DFT results

Li3Au4Zn (space group P4/mmm) was studied in PBEsol+D3(BJ), where its computed band-gap energy equals 0.00 eV.

Within HSE03, FeCu2Sn4 (space group I4/mmm) is found to have a computed band-gap energy of 0.00 eV.

Ti4AlBi (space group C2/m) was studied in HISS, where its computed band-gap energy equals 0.00 eV.

Within HSE06 hybrid DFT, NaYIn2Br6 (space group R3) is found to have a computed band-gap energy of 4.23 eV.